DFT results

We ran Boltzmann equation in r2SCAN+rVV10 on SrBiO2Cl (Cmcm) and found that its wave-like tunneling fraction of the lattice thermal conductivity at 300 K from the Boltzmann transport equation with r2SCAN is 4.01 %, its κL,max/κL,min at 300 K (r2SCAN, BTE) is 4.68, its smallest eigenvalue of the κL tensor at 300 K (r2SCAN-BTE) is 1.34 W/mK, its mean relative phonon linewidth at 300 K (BTE, r2SCAN) is 2.26 % and its BTE-calculated mean phonon thermal conductivity κph at 300 K using the r²SCAN functional is 3.86 W/mK. When Al2VO5 (C2/c) is calculated with r2SCAN+U, the cell volume per atom is 9.2 Å³/atom. We ran r2SCAN+rVV10 on Ga4SnSb2S (I-42m) and found that its compression modulus is 55 GPa. When B2 SnTe is calculated with DFT-r2SCAN, the ωp,mid/ωp,max (principal values) is 1, the solar absorptance of a flat surface is 38 %, the visible light transmittance of a film 200 nm thick is 0.00 %, the plasmonic FOM (−Re ε/Im ε) at 555 nm is 0.00, the R at 555 nm is 56 % and the difference in reflectivity between polarization directions at a wavelength of 555 nm is 0 points. When Hf3Sn (I4/mmm) is calculated with Meep, on r2SCAN, the extinction ratio of the wire grid at 365 nm is 29.0 dB and the pass-axis transmittance of the wire grid at 365 nm is 66 %. When pyrite-type ZnSe2 (Pa-3) is calculated with DFT-HSE06, the calculated Eg^dir is 2.01 eV, the calculated Eg^SOC is 1.65 eV, the crystallographic density Dx is 5.89 g/cm^3 and the formation energy with respect to competing phases is 137 meV/atom. We ran r2SCAN+rVV10 on a (001) slab of RbNaO (P4/nmm) and found that its ionization potential is 1.69 eV. We ran HSE06 with spin-orbit coupling where it matters, at 300 K on Ag2ZnSiTe4 (I-4) (carriers: electrons) and found that its n-type DOS effective mass md* at the HSE06 level is 0.13 m₀. We ran RPBE on TiNi4P2 (P42/mnm) (compare: elements) and found that its V0 (RPBE) is 12.12 Å³/atom, its E_form (GGA-RPBE) is -0.656 eV per atom and its largest atomic magnetic moment calculated with the RPBE functional is 0.00 μB. When Sr2As2O7 (C2/m) is calculated with DFT-r2SCAN, the crystallographic density Dx is 4.06 g/cm^3, the formation energy with respect to competing phases is 38 meV/atom and the cohesive energy (E_coh) is 4.90 eV per atom. We ran DFT-r2SCAN on a (102) slab of CeIrAl4Si2 (P4/mmm) and found that its work function Φ is 4.25 eV. When Fe6Ga2C (P4/mmm) is calculated with DFT-r2SCAN, the crystallographic density Dx is 7.72 g/cm^3, the formation energy with respect to competing phases is 105 meV/atom, the cohesive energy (E_coh) is 4.59 eV per atom and the electronic density of states at the Fermi level N(EF) is 0.50 per eV per atom. We ran DFT-r2SCAN on Mn2TiO6 (P-31m) and found that its compression modulus is 247 GPa. When La3Mg2Ga9 (Immm) is calculated with DFT-PBEsol, the crystallographic density Dx is 6.34 g/cm^3, the formation energy with respect to competing phases is 4 meV/atom and the electronic density of states at the Fermi level N(EF) is 0.32 per eV per atom. We ran r2SCAN+rVV10 on Nb2PdTe6 (C2/m) and found that its spin polarization of the current (negative for minority spin) is 0.00 %, its root-mean-square band velocity at EF is 4.00 10⁵ m/s, its ħω_p (minimum over directions) is 0.70 eV, its resistivity–mean free path product is 56.7 10⁻¹⁶ Ω m², its ρ0λ along the optimal transport axis is 27.3 10⁻¹⁶ Ω m² and its ρ × λ (worst-case axis) is 290.2 10⁻¹⁶ Ω m². When Mn2Co4GaGe (P4/mmm) is calculated with DFT-r2SCAN, the net magnetic moment μ is 1.16 μ_B/atom. We ran DFT-r2SCAN on a (111) slab of La2MgO4 (Cmce) and found that its surface formation energy is 1.05 J/m2. We ran DFT-r2SCAN on a (130) slab of Ti3PbN (Cmcm) and found that its work function Φ is 3.87 eV. When Gd2W3O12 (Pbcn) is calculated with DFT-r2SCAN, the cell volume per atom is 21.8 Å³/atom. We ran r2SCAN+rVV10 on BiZn2VO6 (P-1) and found that its highest AO figure of merit for longitudinal acoustic waves is 12.74 10⁻¹⁵ s³/kg, its largest Brillouin scattering figure of merit n⁷p²/ρv is 571 10⁻⁹ m² s/kg, its mean refractive index change per unit pressure is 9.19 10⁻³ per GPa and its max. stress optical coefficient (SOC) is 14.65 per TPa. We ran DFT-r2SCAN on MnAl12 (Im-3) and found that its cell volume per atom is 15.9 Å³/atom. We ran G0W0 from r2SCAN on ordered Hf0.5Zr1.5C (P-3m1) and found that its G0W0 quasiparticle lifetime of electrons 2 eV above the Fermi level is 3.8 fs, its G0W0 electron inelastic mean free path at 2 eV is 2.2 nm, its G0W0 electron inelastic mean free path at 5 eV is 0.44 nm, its G0W0 hole lifetime at 2 eV is 2.2 fs and its inelastic scattering length of holes at 2 eV in the G0W0 approximation is 0.5 nm. When Ce6HoO12 (R-3) is calculated with DFT-HSE06 (remark: 4f levels left out), the calculated VBM–CBM gap is 0.18 eV. We ran G0W0 from r2SCAN, before the exciton on ordered Ga0.5Al0.5N (Pmc21) and found that its calculated fundamental gap from G0W0 without electron–hole interaction is 4.86 eV.